DFT results

[r²SCAN+rVV10] Ga5AlCo4Ir2 [I4/mmm]: density of states within about 0.4 eV of the Fermi energy = 0.342 states/eV per atom, near-E_F spin polarization = 23.56 %, max. atomic spin moment m_s = 0.678 μ_B
[PBEsol+D3(BJ)] Al2In [C2/m]: density of states within about 0.2 eV of the Fermi energy = 0.437 states/eV per atom
[HSE06] InLuSe2 [Cm]: calculated band gap E_g = 1.07 eV
[HSE06] AgNiIr10 [I4/mmm]: atomic volume = 14.0 Å³/atom
[GFN1-xTB (tight binding)] moissanite-6H (SiC), (10-10) in-plane biaxial strain of -1%: strain-induced change in total energy = 3.246 meV per atom, average of the two in-plane principal stresses (tension taken as positive) = -4.657 GPa
[PBEsol] Cd4HgSTe4 [R3m]: min. optical phonon freq. at Γ (imag. as negative) = 17.94 cm-1
[r²SCAN] CuPd2Mn [Fm-3m]: E_form = -0.36 eV/atom
[PBEsol] AlIn3As3Sb [R3m]: min. optical phonon freq. at Γ (imag. as negative) = 30.47 cm-1
[LDA] hexagonal TaSi2: density of states within about 0.2 eV of the Fermi energy = 0.340 states/eV per atom
[r²SCAN] Al5ZrTaTi [P4/mmm]: phonon-induced electrical resistivity parallel to the basal plane at 300 K = 14.88 μΩ-cm, phonon-limited resistivity along the c axis at 300 K = 31.61 μΩ-cm, e-ph coupling constant = 0.201, electron mean free path at 300 K = 11.32 nm
[HSE03] MoTa2 [P4/mmm]: density of states within about 0.4 eV of the Fermi energy = 0.825 states/eV per atom
[PBEsol] La2MgCa [Pmm2]: E_form = 0.01 eV/atom